| Crystal | Space group | Theory | Incompressibility [GPa] |
|---|---|---|---|
| ScGaLu$_{2}$Se$_{6}$ | P$\bar{6}$m2 | MACE-MPA-0 (machine-learned potential) | 57 |
| NiMnNa$_{2}$O$_{4}$ | I$\bar{4}$m2 | PET-OMat-S (machine-learned potential) | 98 |
| ordered Hf$_{0.5}$Zr$_{0.5}$NbO$_{4}$ | C2/m | MACE-MPA-0 (machine-learned potential) | 203 |
| Sr$_{2}$NaAsI$_{2}$ | P$\bar{6}$m2 | PET-MAD-S 1.6 (machine-learned potential) | 26 |